TASK on r2SCAN geometries run on InP (F-43m) at a substitutional Mg doping level of 6.1×10²⁰ cm⁻³ (In-site dopant fraction x = 3.12%), periodic array of neutral dopants, at the undoped r2SCAN+rVV10 lattice, no spin-orbit coupling (remark: not checked against measurements) finished: dopant scattering strength for holes 0.23 eV from the band edge at scattering vector 0.53 Å⁻¹, as rms matrix element times cell volume = 19 eV Å³
rev-vdW-DF2 run on CH3C(CH3)NH on N-terminated ε-TaN(10-11) finished: change in zero-point energy upon adsorption = 0.01 eV, sum of net atomic Bader charges over the adsorbate = -0.96 e, adsorption-induced work function change at a coverage of one adsorbate per 1.12 nm² = -0.57 eV, harmonic ν_max of the adsorbate = 3281 cm-1